Calculated properties

free-standing Hf0.5Zr0.5O2 slab (parent phase: monoclinic P21/c, orientation: (101), cation layers: 8), Hf and Zr on alternating planes, each surface covered with 2 H2O per 41 Å² cell by r²SCAN+rVV10 (remark: not checked against measurements; sensitive to the arrangement of H; the k-mesh can miss a band edge) => ionisation energy (mean of both faces) 7.12 eV, electron affinity (mean of both faces) 2.56 eV, calculated band gap (counting any surface states) 4.6 eV
a free-standing (001) film of 4 cation layers cut from polar orthorhombic (Pca21) HfO2, polar axis c, 1×2 cell, with 1 × (O²⁻ added on the positive face and O²⁻ taken off on the negative face) per 52 Å² cell by HSE06 on r²SCAN+rVV10 geometries (remark: this method missed its lab check; it may have no barrier to the lower form; only metastable; the k-mesh can miss a band edge) => ionisation energy (from the bulk band edge, polarization's positive face) 8.02 eV, ionisation energy (from the bulk band edge, polarization's negative face) 8.92 eV